Simulation summary

SiH2(NEt2)2 adsorbed on dried amorphous SiO2, with strained, exposed Si and 1.4 free OH per nm², coverage 0.69 per nm², reacted: split into SiC4H12N (on O) and C4H10N (on Si), 1 Si-N bond opened; ωB97M-V//r2SCAN+rVV10 (remark: the same calculation in r2SCAN+rVV10 missed its lab check; one small patch, and a learned potential made the glass; the surface is metastable, as it has a lower form; other products may be lower); energy change on reactive adsorption of the gas-phase molecule (negative if exothermic): -3.89 eV
atomic H adsorbed on Si(111), with one CH3 on each top Si atom, coverage 0.87 per nm², reacted: CH4 (with CH3 from the surface, unbound); r2SCAN+rVV10 (remark: not checked against measurements; other products may be lower); energy change on reactive adsorption of the gas-phase molecule (negative if exothermic): -1.66 eV